Calculated properties

r2SCAN+rVV10 shifted to the HSE06 gap gives Br6 Cs1 K2 Tl1 (R3, rhombohedral) a refractive index at long wavelengths of 1.78, an electronic permittivity of 3.17, a refractive index at 589 nm of 1.86, a birefringence at long wavelengths of 0.004, a birefringence at 589 nm of 0.011 and a Abbe number of 9.8.
r2SCAN+rVV10 shifted to the HSE06 gap gives Dy1 K2 S4 Tb1 (P2/m, monoclinic) a refractive index at long wavelengths of 2.16, an electronic permittivity of 4.68, a refractive index at 589 nm of 2.26, a birefringence at long wavelengths of 0.105, a birefringence at 589 nm of 0.133 and a Abbe number of 15.
r2SCAN shifted to the HSE06 gap gives Ag1 Ce1 O5 V1 (C2/c, monoclinic) a refractive index at long wavelengths of 2.07, an electronic permittivity of 4.27, a refractive index at 589 nm of 2.16, a birefringence at long wavelengths of 0.153, a birefringence at 589 nm of 0.170 and a Abbe number of 14.
r2SCAN+U shifted to the HSE06 gap predicts that RbMnHfF7 (Cmcm) has a refractive index at long wavelengths of 1.50, an electronic permittivity of 2.24, a refractive index at 589 nm of 1.50, a birefringence at long wavelengths of 0.004, a birefringence at 589 nm of 0.004 and a Abbe number of 85.
r2SCAN shifted to the HSE06 gap gives Ag1 Cs1 O8 Se2 (C2/m, monoclinic) a refractive index at long wavelengths of 2.00, an electronic permittivity of 3.99, a refractive index at 589 nm of 2.30, a birefringence at long wavelengths of 0.420, a birefringence at 589 nm of 0.814 and an onset of direct absorption at 1 per μm of 2.19 eV.
r2SCAN shifted to the HSE06 gap gives B2 Ba1 Se6 (Cmce, orthorhombic) a refractive index at long wavelengths of 2.40, an electronic permittivity of 5.76, a refractive index at 589 nm of 2.55, a birefringence at long wavelengths of 0.071, a birefringence at 589 nm of 0.096 and an onset of direct absorption at 1 per μm of 2.94 eV.
r2SCAN+rVV10 shifted to the HSE06 gap predicts that LiPbAcS3 (P21/m) has a refractive index at long wavelengths of 2.54, an electronic permittivity of 6.46, a refractive index at 589 nm of 2.72, a birefringence at long wavelengths of 0.022, a birefringence at 589 nm of 0.018 and a Abbe number of 11.
r2SCAN shifted to the HSE06 gap gives At1 O6 Pt1 Rb1 (P312, trigonal) a refractive index at long wavelengths of 2.29, an electronic permittivity of 5.24, a refractive index at 589 nm of 2.95, a birefringence at long wavelengths of 0.526, a birefringence at 589 nm of 1.321 and an onset of direct absorption at 1 per μm of 2.32 eV.